{"formula": "Ca2MgP2O8", "sg": "R-3m", "xc": "DFT (LDA)", "remark": "doubtful: it includes the strain energy of another functional's geometry", "energy relative to the composition-weighted average of Ca3P2O8 and Mg3P2O8 in their R-3m forms [meV atom⁻¹]": 28.78}